otherwise H-covered Si(001)-2×1, band of the symmetric Si-H stretch of SiH2 bonded to Cl and Si (one mode per cell) at the reacting site after the step SiH2Cl2(g) → SiH2Cl* + Cl* (at the two atoms of one dimer (bare Si and bare Si)), 2.4 nm² cell by rev-vdW-DF2 (remark: the product may have lower forms) -> ω_harm 2129 cm^-1
low quartz (silica), carbon–hydrogen defect pair (C_{Si}–H_{i}), charge +1, C1 symmetry, local vibrational mode: the 3rd highest of 6 by RPBE at r²SCAN's lattice (remark: its lab check passed, but had no case like this) -> harmonic vibrational wavenumber 1450 cm^-1